Simulation summary

crystal, functional, effective work function φ_eff [eV]
WC electrode on the HfO2/SiO2 bilayer (1.8 nm/0.7 nm) with 3 N at the O plane and 1 Sc at the cap plane, PBEsol interface line-up with HSE06 oxide band edges, 4.56